Simulation summary

LaYCo8B2 (P6/mmm) / r²SCAN / avg. Bader vol. (La) 19.2 Å³ / avg. Bader vol. (Y) 13.5 Å³ / avg. Bader vol. (Co) 12.7 Å³ / avg. Bader vol. (B) 8.4 Å³
LaMg4In15 (P4/mmm) / r²SCAN / avg. Bader vol. (La) 23.7 Å³ / avg. Bader vol. (Mg) 8.4 Å³ / avg. Bader vol. (In) 29.3 Å³
LuNiGe2 (Immm) / r²SCAN / avg. Bader vol. (Lu) 14.6 Å³ / avg. Bader vol. (Ni) 14.3 Å³ / avg. Bader vol. (Ge) 19.2 Å³
Rb2YbTe2 (Ibam) / r2SCAN+rVV10 / avg. Bader vol. (Rb) 33.3 Å³ / avg. Bader vol. (Yb) 20.7 Å³ / avg. Bader vol. (Te) 66.3 Å³
MnUSe3 (Cmcm) / r²SCAN / avg. Bader vol. (Mn) 12.2 Å³ / avg. Bader vol. (U) 20.3 Å³ / avg. Bader vol. (Se) 27.7 Å³
Y4Ir7Ga6 (Im-3m) / r²SCAN / avg. Bader vol. (Y) 13.6 Å³ / avg. Bader vol. (Ir) 21.5 Å³ / avg. Bader vol. (Ga) 14.6 Å³
Ag2Hg2US6 (C2/m) / r2SCAN+rVV10 / avg. Bader vol. (Ag) 18.5 Å³ / avg. Bader vol. (Hg) 22.6 Å³ / avg. Bader vol. (U) 17.5 Å³ / avg. Bader vol. (S) 25.4 Å³
Y4ON3 (Pm-3m) / r²SCAN / avg. Bader vol. (Y) 13.2 Å³ / avg. Bader vol. (O) 13.7 Å³ / avg. Bader vol. (N) 16.2 Å³
K10O3Br4 (I4/mmm) / r2SCAN+rVV10 / avg. Bader vol. (K) 22.2 Å³ / avg. Bader vol. (O) 20.3 Å³ / avg. Bader vol. (Br) 49.0 Å³
MoPd6In (P4/mmm) / r²SCAN / avg. Bader vol. (Mo) 13.6 Å³ / avg. Bader vol. (Pd) 15.8 Å³ / avg. Bader vol. (In) 14.8 Å³
Mo4Ni2C (Fd-3m) / r²SCAN / avg. Bader vol. (Mo) 13.9 Å³ / avg. Bader vol. (Ni) 11.9 Å³ / avg. Bader vol. (C) 9.4 Å³
LiRuSn4 (I4/mcm) / r²SCAN / avg. Bader vol. (Li) 3.5 Å³ / avg. Bader vol. (Ru) 21.0 Å³ / avg. Bader vol. (Sn) 24.9 Å³
CsAgZnS2 (Cmme) / r2SCAN+rVV10 / avg. Bader vol. (Cs) 36.1 Å³ / avg. Bader vol. (Ag) 22.4 Å³ / avg. Bader vol. (Zn) 12.7 Å³ / avg. Bader vol. (S) 28.5 Å³
Cu5Au4Ga (P-1) / r²SCAN / avg. Bader vol. (Cu) 11.5 Å³ / avg. Bader vol. (Au) 18.4 Å³ / avg. Bader vol. (Ga) 12.1 Å³
Tl3WBr8 (Cmc2_1) / r2SCAN+U+rVV10 / avg. Bader vol. (Tl) 29.7 Å³ / avg. Bader vol. (W) 14.2 Å³ / avg. Bader vol. (Br) 34.2 Å³
Y6BiSe5 (C2/m) / r2SCAN+rVV10 / avg. Bader vol. (Y) 16.4 Å³ / avg. Bader vol. (Bi) 40.6 Å³ / avg. Bader vol. (Se) 32.0 Å³
KAg2LaCl6 (R3) / r2SCAN+rVV10 / avg. Bader vol. (K) 21.0 Å³ / avg. Bader vol. (Ag) 19.6 Å³ / avg. Bader vol. (La) 21.3 Å³ / avg. Bader vol. (Cl) 31.9 Å³
Hg4CdF10 (I4/m) / r²SCAN / avg. Bader vol. (Hg) 17.2 Å³ / avg. Bader vol. (Cd) 13.9 Å³ / avg. Bader vol. (F) 12.7 Å³
ZrAgZnSn (Pmmm) / r²SCAN / avg. Bader vol. (Zr) 15.6 Å³ / avg. Bader vol. (Ag) 20.4 Å³ / avg. Bader vol. (Zn) 16.8 Å³ / avg. Bader vol. (Sn) 23.5 Å³
Sc4CS2 (Cmmm) / r²SCAN / avg. Bader vol. (Sc) 14.3 Å³ / avg. Bader vol. (C) 19.3 Å³ / avg. Bader vol. (S) 26.1 Å³
Sr5In2 (Ibam) / r²SCAN / avg. Bader vol. (Sr) 26.9 Å³ / avg. Bader vol. (In) 74.2 Å³
KMnGeF5 (C2/c) / r2SCAN+U / avg. Bader vol. (K) 19.2 Å³ / avg. Bader vol. (Mn) 10.4 Å³ / avg. Bader vol. (Ge) 16.8 Å³ / avg. Bader vol. (F) 16.4 Å³
Sc6AsTe3Se2 (C2/m) / r²SCAN / avg. Bader vol. (Sc) 12.0 Å³ / avg. Bader vol. (As) 31.0 Å³ / avg. Bader vol. (Te) 37.2 Å³ / avg. Bader vol. (Se) 30.1 Å³
AcOBr (P4/nmm) / r²SCAN / avg. Bader vol. (Ac) 22.8 Å³ / avg. Bader vol. (O) 14.1 Å³ / avg. Bader vol. (Br) 33.6 Å³